DFT results

Compound	Case	Method	Remark	Quadrupole coupling C_Q of ¹⁷O [MHz]
amorphous InGaZnO₄ (a-InGaZnO₄)	O atom (bonded to 4 Zn; 3.00 Å from the defect) at an O vacancy (charge 0; the missing O was bonded to 2 In, 1 Ga and 1 Zn; nearest metals In at 1.9 Å, Zn at 2.0 Å, Ga at 2.0 Å, In at 2.1 Å and Zn at 3.3 Å)	LAK on r2SCAN geometries	such values missed their lab check; a learned potential made the glass	2.45